- orthorhombic TiNiAl$_{2}$ [Cmcm], (001) slab, t$_{film}$ = 15.6 Å: hybrid DFT (HSE06) calculated band gap 0.00 eV
- cubic Sc$_{3}$Sn [Pm-3m], (111) slab, t$_{film}$ = 7.7 Å: rev-vdW-DF2 work function φ 3.89 eV
- Pd2SnP [Pnma]: DFT (r2SCAN) lattice parameter a 13.86 angstrom, unit cell dimension b 3.721 angstrom, length of lattice vector c 5.513 angstrom, volumetric mass density 8.473 g cm⁻³, nearest-neighbor distance averaged over all atoms 2.470 angstrom, separation of the closest pair of atoms 2.373 angstrom
- orthorhombic BaNiGa$_{2}$ [Cmcm], point defect Fe$_\text{Ni}$, 1 of 8 replaced: r2SCAN+rVV10 (remark: doubtful) net spin magnetization integrated over the cell 2.361 Bohr magnetons
- orthorhombic VPtB [Cmcm], (001) slab, t$_{film}$ = 5.8 Å: r2SCAN+SOC (remark: doubtful: it includes the strain energy of another functional's geometry) specific surface energy 2.82 J m⁻²
- YSc4N5 [C2/m]: MACE-MPA-0 (machine-learned potential) formation enthalpy -1.88 eV per atom
- orthorhombic Ti$_{2}$VGe$_{6}$ [C222]: PET-OMat-S (machine-learned potential) Hill shear modulus 77.29 GPa, VRH-averaged elastic modulus E 190.7 GPa, Poisson's ratio (Voigt–Reuss–Hill average) 0.234, polycrystalline longitudinal sound velocity 5.698 km/s, aggregate shear-wave velocity V$_{S}$ 3.360 km/s, elastic Debye temperature θ$_{D}$ 442.7 K
- cubic Zn$_{2}$TiO$_{4}$ (zinc orthotitanate) [Fd-3m], neutral point defect Ti$_\text{Zn}$, 28 atoms per supercell: DFT (r2SCAN) calculated max. energy gap near E$_{F}$ 3.145 eV, calculated HOMO-LUMO energy gap ΔE$_{HL}$ 0.056 eV [measured: undoped Zn2TiO4 (cubic inverse spinel, Fd-3m): optical gap = 3.56 eV (direct Tauc plot, phase assigned within multiphase powder, diffuse reflectance Tauc plot)]
- Rh2CuGe [Fm-3m]: DFT (LDA) mean density of states in a window of roughly ±0.4 eV centred on E$_{F}$ 0.439 states/eV per atom
- stannite-type Cu$_{2}$HgSiTe$_{4}$, point defect Zn$_\text{Si}$, 1 of 4 replaced: DFT (r2SCAN) ΔE$_{sub}$ -0.33 eV
- triclinic CoSb$_{2}$O$_{3}$Br$_{2}$ [P-1], two-dimensional crystal, thickness of 2 layers: r2SCAN+rVV10 (remark: not the ground state; doubtful) effective mass of electrons 2.85 m₀
- SrCaSn2O6 [Pmn21], V substituting for Sn, 1 in 8: TM net spin magnetization integrated over the cell 1 Bohr magnetons, maximum site-projected spin moment 0.922 Bohr magnetons
- tetragonal Zr$_{2}$Si (dizirconium silicide) [I4/mcm], point defect Ni$_\text{Si}$, 1 of 8 replaced: DFT (r2SCAN) mean density of states in a window of roughly ±0.4 eV centred on E$_{F}$ 0.705 states/eV per atom
- tetragonal MoB (molybdenum monoboride) [I4$_{1}$/amd], (100) slab, t$_{film}$ = 6.2 Å: DFT (r2SCAN) specific surface energy 3.80 J m⁻²
- monoclinic CsH$_{2}$SI [P2$_{1}$/m], point defect Se$_\text{I}$, 1 of 6 replaced: DFT (r2SCAN) net spin magnetization integrated over the cell 1 Bohr magnetons, maximum site-projected spin moment 0.510 Bohr magnetons
- TaMoSe$_{4}$, neutral point defect V$_\text{Se}$ (next to 1 Mo and 2 Ta) in a sheet, 36 atoms per supercell: DFT (r2SCAN) vertical distance between the top and bottom atoms 3.635 angstrom, mean outward relaxation of the nearest neighbours around the defect -0.107 angstrom, maximum host-atom displacement 0.233 angstrom
- Zr3VN4 [Pm-3m]: DFT (LDA) (remark: not the ground state) magnetization M 0.22 Bohr magnetons per atom
- rhombohedral V$_{6}$AlN [R-3]: DFT (PBEsol) mean density of states in a window of roughly ±0.4 eV centred on E$_{F}$ 0.998 states/eV per atom
- monoclinic AgRh$_{3}$Ni$_{3}$Pt$_{2}$ [Cm]: hybrid DFT (HSE06) calculated band gap 0.00 eV
- NiAs-type BaO [P63/mmc]: HSEsol calculated band gap 3.73 eV [measured: BaO (Fm-3m): band gap = 4.2 eV (single crystal)]
- CaPtAs [P-6m2]: MVS calculated band gap 0.00 eV [measured: CaPtAs (I41md): band gap = 0 eV (a metal, no gap)]
- Hf2Zr3N4 [P-3m1], (10-10) surface, 8.3 Å film: DFT (r2SCAN) work function φ 3.59 eV
- trigonal MgHg$_{2}$Zn$_{3}$Te$_{6}$ [P3m1]: HISS+SOC calculated max. energy gap near E$_{F}$ 1.216 eV, calculated HOMO-LUMO energy gap ΔE$_{HL}$ 1.216 eV
- trigonal Ta$_{2}$Nb [P-3m1], (10-10) slab, t$_{film}$ = 16.1 Å: DFT (PBEsol) mean density of states in a window of roughly ±0.2 eV centred on E$_{F}$ 1.399 states/eV per atom